DFT-HSE06 predicts that Cd11Zn4PtTe16 in I-42m has a calculated VBM–CBM gap of 0.84 eV.

DFT-r2SCAN gives a (114)-oriented surface of VCo2B4 in #71 (without spin polarization) a surface energy σ of 2.90 J m⁻².

r2SCAN+rVV10 predicts that FeTaSe3 in #11 has an exfoliation energy (E_exf) of 20.6 meV/Å^2.

DFT-r2SCAN gives a (112)-oriented surface of Ni2B in #140 (without spin polarization) a surface energy σ of 2.51 J m⁻².